Simulation summary

Formula	Symmetry	Functional	Result
SbS2	C2/m	the study of doping limits (r2SCAN+rVV10, against HSE06's band edges)	p-type doping limit above the valence-band top 0.01 eV
B-Nb2O5	-	the study of doping limits (r2SCAN, against HSE06's band edges)	p-type doping limit above the valence-band top 1.81 eV; n-type doping limit below the conduction-band bottom -0.35 eV
InCuLa2S5	Cmc21	the study of doping limits (r2SCAN+rVV10, against HSE06's band edges)	p-type doping limit above the valence-band top 0.01 eV; n-type doping limit below the conduction-band bottom -0.01 eV
Al2MgSe2S2	R-3m	the study of doping limits (r2SCAN+rVV10, against HSE06's band edges)	p-type doping limit above the valence-band top 1.24 eV; n-type doping limit below the conduction-band bottom 0.47 eV; lower doping limit 0.47 eV